Computed values

tetragonal CaHg₃BrF (P4/nmm, no. 129); r2SCAN meta-GGA; density 8.17 g/cm³; cohesive energy 2.57 eV/atom; states at Fermi level 0.09 per eV per atom
tetragonal FePd (P4/nmm, no. 129); r2SCAN meta-GGA; density 9.82 g/cm³; energy above competing phases 9 meV/atom; cohesive energy 4.50 eV/atom; states at Fermi level 0.61 per eV per atom